(101) surface of α-cristobalite SiO2 with a single-silanol density of 4.9 nm⁻², C atom (in C4H12N2Si; bonded to 3 H and N; one of 4 alike) of the adsorbed product of the step O-SiH(NMe2)2* + H → O-Si(NMe2)2* + H2 (earlier: SiH(NMe2)3 binds at O-H and loses NMe2 as HNMe2), coverage 0.61 per nm² | r2SCAN ΔSCF on r2SCAN+rVV10 geometries (remark: not checked against measurements; the product may have lower forms) | C 1s core-level shift (CLS) referenced to C with 3 H and one N as bonded neighbors in the free tris(dimethylamino)silane (3DMAS) molecule: 0.00 eV | C 1s BE shift (initial-state only, vs. C bound to 3 H and N in (Me2N)3SiH gas): 0.68 eV | final-state (screening) part of the C 1s shift (relative to C bonded to 3 H and N in gaseous SiH(NMe2)3): -0.68 eV
bare Ru(0001) surface, C atom (in C2H6FSi; bonded to 3 H and Si; one of 2 alike) of reacted SiMe3F (split into C2H6FSi (on Ru) and CH3 (on Ru)), coverage 0.99 per nm² | RPBE ΔSCF on r2SCAN+rVV10 geometries (remark: not checked against measurements; other products may be lower) | core-level C 1s binding-energy shift (relative to C bonded to 3 H and Si in gaseous SiMe3F, after adding the adsorbate-free surface's work function): -1.46 eV